Zn3STeSe (Cc, No. 9) by optB86b-vdW (remark: doubtful: it includes the strain energy of another functional's geometry) -> energy of mixing ΔE_mix (reference states: Zn3SSe2 and Zn3STe2, both in space group Cc) 7.265 meV/atom
Zn6S2Te3Se (P1, No. 1) by OFR2 (remark: doubtful: it includes the strain energy of another functional's geometry) -> energy of mixing ΔE_mix (reference states: Zn3SSe2 and Zn3STe2, both in space group Cc) 6.312 meV/atom